Within r²SCAN, a (110)-oriented zinc-blende indium(III) antimonide surface (film thickness 9.3 Å) is found to have an electron affinity of 3.9 eV. Measurements on it find an electron affinity of 4.59 eV (single crystal, (110) face, photoelectric threshold minus gap).
a (11$\bar{2}$0)-oriented rhombohedral Cd$_2$HgZn$_2$S$_5$ surface [R3m] (film thickness 6.0 Å) was studied in r²SCAN, where its electron affinity equals 4.0 eV.
Within GGA-PBEsol, a (100)-oriented orthorhombic GaAl$_4$As$_5$ surface [Imm2] (film thickness 8.0 Å) is found to have an electron affinity of 4.2 eV.
Within HSE06@PBE, a (100)-oriented tetragonal SiGeO$_4$ surface [P$\bar{4}$2$_1$m] (film thickness 6.5 Å) is found to have an electron affinity of 5.2 eV.